With GGA-PBEsol, we obtain for a (110) slab of fcc Co (8.7 Å thick film) a near-Fermi-level density of states (DOS, window half-width ≈ 0.2 eV) of 1.159 states/eV per atom, a spin polarisation of the electronic states near the Fermi level of -72.73 % and a maximum atom-resolved spin moment of 1.879 μB. Calculations on a neutral H interstitial in dhcp Pd [P63/mmc] (36-atom cell) with r²SCAN yield a maximum host-atom displacement of 0.027 Å. With GGA-PBE, we obtain for Ta$_3$S$_2$O$_2$ [Pm] an average Ta nearest-neighbor distance of 2.159 Å. Calculations on NbMn [R-3m] with GGA-PBE yield a minimum optical phonon frequency ω$_{min}$ at the Γ point (imaginary modes negative) of 146.9 cm^-1. With GGA-PBEsol, we obtain for Au substituting for Pt in C15 CaPt2 [Fd-3m] (6.25% Au) a near-Fermi-level density of states (DOS, window half-width ≈ 0.4 eV) of 0.579 states/eV per atom. Calculations on a sheet of In4Te3S with LDA (remark: doubtful: it includes the strain energy of another functional's geometry) yield a mixing energy relative to isostructural InS and InTe sheets of 7.181 meV/atom. With LDA, we obtain for $\mathrm{P_{S}}$ (site 1 of 3) in NbWS$_3$Te [P3m1] (1/12 substitution) (remark: doubtful: it includes the strain energy of another functional's geometry) a substitutional energy of 1.76 eV. Calculations on a (11$\bar{2}$0) slab of SrBiSbO$_6$ [P312] (10.9 Å thick film) with HSE06@PBE yield a CBM depth below vacuum of 5.63 eV. Calculations on a (100) slab of GaAl$_4$N$_5$ [C2/m] (4.2 Å thick film) with GGA-PBE yield an average nearest-neighbor distance of 1.818 Å, a vertical distance between the film's topmost and bottommost nuclei of 3.127 Å and a closest atom–atom distance of 1.762 Å. Calculations on a sheet of LiSbSe$_2$ (+1% in-plane biaxial strain) with GGA-PBEsol yield a cell parameter a of 4.018 Å and a separation of the outermost nuclei along the surface normal of 8.635 Å. With r²SCAN, we obtain for a (10-10) film of NaHg$_2$ (slab thickness of about 14 Å) a work function of 3.84 eV. Calculations on GeSi2 [C2/m] with GGA-PBE yield a cell parameter a of 13.02 Å, a b-axis length of 3.932 Å and a c lattice constant of 5.548 Å. With r2SCAN+rVV10, we obtain for a neutral N vacancy (next to 3 Mo and 3 W) in W2MoN3 [P-6m2] (24-atom cell) a near-Fermi-level density of states (DOS, window half-width ≈ 0.4 eV) of 0.441 states/eV per atom. With GGA-PBEsol, we obtain for Li$_4$MgHg$_2$Ge [R3m] a minimum optical phonon frequency ω$_{min}$ at the Γ point (imaginary modes negative) of 47.12 cm^-1. Calculations on HfTi$_2$SnO$_8$ [P3m1] with GGA-PBEsol yield a formation energy from the elements of -2.61 eV/atom. Calculations on a neutral Sr vacancy in SrTiGeO5 [P21/c] (32-atom cell, from the pure elements) with r²SCAN (remark: doubtful: it includes the strain energy of another functional's geometry) yield a formation enthalpy of 10.44 eV.